Formula & Space group & Method & Result \\
\hline
ordered Sn$_{0.5}$Ge$_{0.1}$Si$_{0.4}$ & Imm2, orthorhombic & PET-MAD-S 1.6 (machine-learned potential) & G$_{Hill}$ 30.62 GPa; Young's modulus E in the Hill approximation 77.84 GPa; Voigt-Reuss-Hill Poisson ratio ν$_{VRH}$ 0.271; empirically estimated Vickers hardness 4.624 GPa; aggregate compressional wave velocity V$_{P}$ 4.555 km/s; transverse elastic wave velocity in the polycrystal 2.554 km/s \\
In$_{5}$NAs$_{4}$ & R3m, rhombohedral & PET-OMAD-S (machine-learned potential) & G$_{Hill}$ 24.13 GPa; Young's modulus E in the Hill approximation 63.86 GPa; single-crystal elastic constant C11 93.83 GPa; single-crystal elastic constant C12 44.30 GPa; single-crystal elastic constant C13 37.34 GPa; single-crystal elastic constant C33 117.4 GPa \\